Calculated properties

ordered InMo0.5W0.5N3 [R3] by DFT (LDA) => electron effective mass m* 0.88 m0
La2WO6 [Pmn21] by optB88-vdW => electron effective mass m* 1.46 m0
Ba2SrTa2O8 [R-3m] by hybrid DFT (HSE06) => electron effective mass m* 0.42 m0
Mg4CdZnS6 [P2/m], at p = 8 GPa by optB86b-vdW => electron effective mass m* 0.31 m0